Computed values

Compound, System, Theory, Remark, Result
clean Rh(111) single-crystal surface, "ordered monolayer of the carboxylic acid C12H22O2 (R-COOH → RCOO* + ½ H2, R = undec-10-enyl)", rev-vdW-DF2, "not checked against measurements; a small difference, which magnifies errors", "reaction energy per added molecule (on going from 4.02 to 4.60 per nm², negative if favourable) -1.9 eV; reaction energy per added molecule (on going from 4.60 to 5.36 per nm², negative if favourable) -1.2 eV"
bare NiAl(110) surface, "ordered monolayer of the carboxylic acid C12H24O2 (R-COOH → RCOO* + ½ H2, R = undecyl)", BEEF-vdW on rev-vdW-DF2 geometries, "not checked against measurements; a small difference, which magnifies errors", "reaction energy per added molecule (on going from 3.46 to 4.33 per nm², negative if favourable) -2.5 eV"